Calculated properties

wurtzite Al0.75Sc0.25N with Mg on 4.17% of the cation sites and Zr on 4.17% of the cation sites, stress-free, one quasi-random Al32Sc12Zr2Mg2N48 cell by DFT-LDA => static k value perpendicular to the c-axis at fixed strain 9.78, κ_33 (static, fixed strain) 13.63
wz-GaN:Mg,Zr with 25% Mg and 25% Zr as percentages of all cation sites, zero stress, one Ga24Mg12Zr12N48 special quasirandom structure (SQS) by r2SCAN+rVV10 (remark: not checked against measurements) => static k value perpendicular to the c-axis at fixed strain 11.01, κ_33 (static, fixed strain) 15.73
wurtzite Zn0.67Mg0.33O doped with Al (12.5% of cation sites), charge-compensated by cation vacancies (6.25% of cation sites), zero stress, one Zn23Mg16Al6O48 special quasirandom structure (SQS) by HSE (remark: not checked against measurements) => static k value perpendicular to the c-axis at fixed strain 6.89, κ_33 (static, fixed strain) 8.51
wurtzite AlN doped with Mg on 12.5% of cation sites and charge-compensated by vacancies on 4.17% of the N sites, zero stress, one Al42Mg6N46 special quasirandom structure (SQS) by r²SCAN => static k value perpendicular to the c-axis at fixed strain 8.07, κ_33 (static, fixed strain) 9.69
wurtzite Al0.75Sc0.25N with Si on 12.5% of the cation sites and compensating vacancies on 4.17% of the cation sites, stress-free, one quasi-random Al28Sc12Si6N48 cell by DFT-LDA => static k value perpendicular to the c-axis at fixed strain 9.89, κ_33 (static, fixed strain) 14.14
wurtzite GaN with Li on 4.17% of the cation sites and P on 4.17% of the cation sites, stress-free, one quasi-random Ga44Li2P2N48 cell by GGA-PBEsol (remark: not checked against measurements) => static k value perpendicular to the c-axis at fixed strain 10.57, κ_33 (static, fixed strain) 11.60
w-GaN:B with B at 4.17% of cation sites, (0001) epitaxial film, +1% biaxial strain, alloy modeled by one Ga46B2N48 SQS by DFT-LDA (remark: not checked against measurements) => static k value perpendicular to the c-axis at fixed strain 10.11, κ_33 (static, fixed strain) 10.88
wz-AlN:Be,Zr with 16.7% Be and 16.7% Zr as percentages of all cation sites, zero stress, one Al32Be8Zr8N48 special quasirandom structure (SQS) by DFT-LDA => static k value perpendicular to the c-axis at fixed strain 10.95, κ_33 (static, fixed strain) 16.89
wurtzite GaN with Sc on 16.7% of the cation sites, (0001) film at -2% biaxial strain, one quasi-random Ga40Sc8N48 cell by r²SCAN (remark: not checked against measurements) => static k value perpendicular to the c-axis at fixed strain 9.78, κ_33 (static, fixed strain) 11.22
wurtzite Al0.75Sc0.25N doped with Be on 6.25% of cation sites and charge-compensated by vacancies on 2.08% of the N sites, zero stress, one Al33Sc12Be3N47 special quasirandom structure (SQS) by DFT-LDA => static k value perpendicular to the c-axis at fixed strain 9.66, κ_33 (static, fixed strain) 12.35
wurtzite GaN with B on 16.7% of the cation sites, (0001) film at -1% biaxial strain, one quasi-random Ga40B8N48 cell by GGA-PBEsol (remark: not checked against measurements) => static k value perpendicular to the c-axis at fixed strain 9.99, κ_33 (static, fixed strain) 12.27
wurtzite AlN with B on 6.25% of the cation sites, stress-free, one quasi-random Al45B3N48 cell by r²SCAN => static k value perpendicular to the c-axis at fixed strain 8.11, κ_33 (static, fixed strain) 9.47
wurtzite AlN with Gd on 33.3% of the cation sites, stress-free, one quasi-random Al32Gd16N48 cell by r2SCAN+rVV10 => static k value perpendicular to the c-axis at fixed strain 10.85, κ_33 (static, fixed strain) 13.77
wurtzite Al0.75Sc0.25N with C on 4.17% of the anion sites and O on 4.17% of the anion sites, stress-free, one quasi-random Al36Sc12C2N44O2 cell by GGA-PBEsol => static k value perpendicular to the c-axis at fixed strain 9.69, κ_33 (static, fixed strain) 15.20
wz-GaN:Be,Sn with 12.5% Be and 12.5% Sn as percentages of all cation sites, zero stress, one Ga36Be6Sn6N48 special quasirandom structure (SQS) by DFT-LDA (remark: not checked against measurements) => static k value perpendicular to the c-axis at fixed strain 10.72, κ_33 (static, fixed strain) 12.00
wz-AlN:Li,Ti with 2.08% Li and 4.17% Ti as percentages of all cation sites, zero stress, one Al45Ti2LiN48 special quasirandom structure (SQS) by r²SCAN => static k value perpendicular to the c-axis at fixed strain 8.19, κ_33 (static, fixed strain) 9.92
wurtzite ZnO doped with Ti (2.08% of cation sites), charge-compensated by cation vacancies (2.08% of cation sites), zero stress, one Zn46TiO48 special quasirandom structure (SQS) by GGA-PBEsol (remark: not checked against measurements) => static k value perpendicular to the c-axis at fixed strain 10.10, κ_33 (static, fixed strain) 11.19
wz-GaN:Mg,Ti with 4.17% Mg and 4.17% Ti as percentages of all cation sites, zero stress, one Ga44Mg2Ti2N48 special quasirandom structure (SQS) by DFT-LDA (remark: not checked against measurements) => static k value perpendicular to the c-axis at fixed strain 10.06, κ_33 (static, fixed strain) 11.25
wurtzite Al0.75Sc0.25N with B on 8.33% of the cation sites, (0001) film at +3% biaxial strain, one quasi-random Al32Sc12B4N48 cell by r2SCAN+rVV10 (remark: not checked against measurements) => static k value perpendicular to the c-axis at fixed strain 10.10, κ_33 (static, fixed strain) 14.22
w-AlN:Lu with Lu at 4.17% of cation sites, zero stress, one Al46Lu2N48 special quasirandom structure (SQS) by GGA-PBEsol => static k value perpendicular to the c-axis at fixed strain 8.48, κ_33 (static, fixed strain) 10.13
wurtzite GaN with Li on 12.5% of the cation sites and Ta on 12.5% of the cation sites, stress-free, one quasi-random Ga36Li6Ta6N48 cell by GGA-PBEsol (remark: not checked against measurements; the gap is narrow, which makes responses unsure) => static k value perpendicular to the c-axis at fixed strain 12.47, κ_33 (static, fixed strain) 23.38
w-Al0.67Sc0.33N:Ga with Ga at 8.33% of cation sites, (0001) epitaxial film, +2% biaxial strain, alloy modeled by one Al28Sc16Ga4N48 SQS by r²SCAN (remark: not checked against measurements) => static k value perpendicular to the c-axis at fixed strain 9.96, κ_33 (static, fixed strain) 15.01
layer-ordered wurtzite AlN with Y on 25% of cation sites, filling one basal plane after the next adjacent one, Al36Y12N48 supercell, zero stress by DFT-LDA (remark: the cell is held, and may deform if free) => static k value perpendicular to the c-axis at fixed strain 10.98, κ_33 (static, fixed strain) 10.75
w-Al0.83Sc0.17N:Ga with Ga at 8.33% of cation sites, zero stress, one Al36Sc8Ga4N48 special quasirandom structure (SQS) by HSE => static k value perpendicular to the c-axis at fixed strain 8.64, κ_33 (static, fixed strain) 10.87
wz-GaN:Mg,Mo with 6.25% Mg and 2.08% Mo as percentages of all cation sites, zero stress, one Ga44Mg3MoN48 special quasirandom structure (SQS) by r²SCAN (remark: not checked against measurements) => static k value perpendicular to the c-axis at fixed strain 10.20, κ_33 (static, fixed strain) 11.63
wurtzite AlN with Sr on 25% of the cation sites and Ti on 25% of the cation sites, stress-free, one quasi-random Al24Sr12Ti12N48 cell by DFT-LDA => static k value perpendicular to the c-axis at fixed strain 12.83, κ_33 (static, fixed strain) 16.45
wurtzite AlN co-doped with Si on 4.17% of cation sites and C on 4.17% of anion sites, zero stress, one Al46Si2C2N46 special quasirandom structure (SQS) by r²SCAN => static k value perpendicular to the c-axis at fixed strain 7.94, κ_33 (static, fixed strain) 9.41
wz-ZnO:Li,Al with 8.33% Li and 8.33% Al as percentages of all cation sites, zero stress, one Zn40Li4Al4O48 special quasirandom structure (SQS) by GGA-PBEsol (remark: not checked against measurements) => static k value perpendicular to the c-axis at fixed strain 9.61, κ_33 (static, fixed strain) 10.74
wurtzite AlN doped with Zr (18.8% of cation sites), charge-compensated by cation vacancies (6.25% of cation sites), zero stress, one Al36Zr9N48 special quasirandom structure (SQS) by HSE => static k value perpendicular to the c-axis at fixed strain 9.44, κ_33 (static, fixed strain) 16.16
wz-AlN:In,La with 4.17% In and 4.17% La as percentages of all cation sites, zero stress, one Al44In2La2N48 special quasirandom structure (SQS) by GGA-PBEsol => static k value perpendicular to the c-axis at fixed strain 9.29, κ_33 (static, fixed strain) 10.99
wurtzite AlN with Mg on 8.33% of the cation sites and Zr on 8.33% of the cation sites, (0001) film at -2% biaxial strain, one quasi-random Al40Mg4Zr4N48 cell by DFT-LDA (remark: not checked against measurements) => static k value perpendicular to the c-axis at fixed strain 8.76, κ_33 (static, fixed strain) 11.02
w-GaN:In with In at 16.7% of cation sites, zero stress, one Ga40In8N48 special quasirandom structure (SQS) by DFT-LDA (remark: not checked against measurements) => static k value perpendicular to the c-axis at fixed strain 10.32, κ_33 (static, fixed strain) 11.40